Calculated properties

I6 Mg2 Ni1 in P-31m, no. 162 by r2SCAN+U+rVV10 → electron effective mass 11.00 m0
Al1 B2 Fe1 O6 in R-3, no. 148 by r2SCAN+U → electron effective mass 30.00 m0
C8H10FNO4 in C2 by r2SCAN+rVV10 → electron effective mass 4.00 m0
NaLi2AlF6 in R3 by r2SCAN meta-GGA → electron effective mass 0.64 m0